Task: estimate the WC result for SiO2 (P6222) (remark: doubtful: it includes the strain energy of another functional's geometry).
Answer: ΔE relative to P1 -26.67 meV per atom